[HSE06 hybrid DFT] SrCuSeF in P4/nmm, (100) facet, 4.0-Å-thick slab: mean distance to the closest neighbouring atom = 2.415 Å, film thickness (nucleus to nucleus) = 3.043 Å, shortest interatomic distance d_min = 2.402 Å
[HSE06 hybrid DFT] Bi₂InS₄I in C2/m, (010) facet, 5.9-Å-thick slab: mean distance to the closest neighbouring atom = 2.604 Å, film thickness (nucleus to nucleus) = 4.271 Å, shortest interatomic distance d_min = 2.307 Å
[r2SCAN meta-GGA] NiAlNO in P4/nmm, (101) facet, 9.4-Å-thick slab: mean distance to the closest neighbouring atom = 1.860 Å, film thickness (nucleus to nucleus) = 7.445 Å, shortest interatomic distance d_min = 1.834 Å
[DFT (PBEsol)] ScNbGe, thin film exposing the (001) face, around 7 Å in thickness, indices relative to the ordered structure's axes, outermost Sc exchanged for La: mean distance to the closest neighbouring atom = 2.797 Å, thickness d from the bottommost to the topmost atom = 6.103 Å, first-neighbor distance from a substitutional site to the film's host atoms = 2.975 Å
[rVV10] Ti₂Sn₃Se₁₀ in C2/m, free-standing 2D crystal, 2 layers thick: mean distance to the closest neighbouring atom = 2.644 Å, thickness d from the bottommost to the topmost atom = 9.638 Å, mean interlayer distance = 6.141 Å
[DFT (PBEsol)] MgAg₂GeSe₄ in I4̄, (100) facet, 11.9-Å-thick slab: mean distance to the closest neighbouring atom = 2.434 Å, film thickness (nucleus to nucleus) = 11.85 Å, shortest interatomic distance d_min = 2.286 Å
[HSE06 hybrid DFT] NaRuBi2O6 in P21/c, (001) surface, 12.0 Å film (remark: not the ground state): mean distance to the closest neighbouring atom = 2.028 Å, film thickness (nucleus to nucleus) = 11.59 Å, shortest interatomic distance d_min = 1.802 Å
[DFT (PBEsol)] Hf₅C₄N, thin film exposing the (100) face, slab thickness ca. 11 Å, Miller indices {310} in the underlying cubic lattice, Si substitution at the outermost C positions: mean distance to the closest neighbouring atom = 2.222 Å, thickness d from the bottommost to the topmost atom = 11.55 Å, first-neighbor distance from a substitutional site to the film's host atoms = 2.498 Å
[r2SCAN meta-GGA] PtGaGe in F-43m, (110) surface, 10.5 Å film: mean distance to the closest neighbouring atom = 2.548 Å, film thickness (nucleus to nucleus) = 8.639 Å, shortest interatomic distance d_min = 2.500 Å
[HSE06 hybrid DFT] Sr₂TaN₃ in C2/c, (001) facet, 12.5-Å-thick slab: mean distance to the closest neighbouring atom = 2.123 Å, film thickness (nucleus to nucleus) = 11.28 Å, shortest interatomic distance d_min = 1.863 Å
[r2SCAN meta-GGA] ScZr₅Rh₆ in Cmmm, (010) facet, 13.8-Å-thick slab: mean distance to the closest neighbouring atom = 2.756 Å, film thickness (nucleus to nucleus) = 11.71 Å, shortest interatomic distance d_min = 2.637 Å
[DFT (PBEsol)] ordered Hf₀.₅ZrTi₀.₅N in Amm2, (010) facet, 7.6-Å-thick slab: mean distance to the closest neighbouring atom = 2.148 Å, film thickness (nucleus to nucleus) = 6.569 Å, shortest interatomic distance d_min = 2.100 Å